r2SCAN+rVV10 predicts that VS2 (Fmm2, no. 42) has an energy above the convex hull of 18 meV/atom, a cohesive energy of the solid of 4.74 eV per atom and a density ρ of 3.56 g/cm3.
r2SCAN+rVV10 and r2SCAN predicts that Al3AsTe3 (Cm, no. 8) (remark: signs depend on the cell's orientation) has a piezoelectric stress constant (e31) of 0.08 C/m2, a piezoelectric stress constant (e32) of 0.09 C/m2, a piezoelectric stress constant (e33) of 0.05 C/m2 and a piezoelectric stress constant (e35) of -0.04 C/m2.